Simulation summary

1. K4GeV7O20 (#7): r²SCAN+U (remark: the magnetic order is undecided) net magnetization 0.06 μ_B/atom
2. BiI3 (#62): PBE density 4.41 g/cc, energy above the convex hull of competing phases 24 meV/atom, atomisation energy per atom 2.08 eV per atom [experiment: BiI3 (R-3): density = 5.778 g/cm³ (293 K), cohesive energy = 1.62 eV per atom (heats of formation)]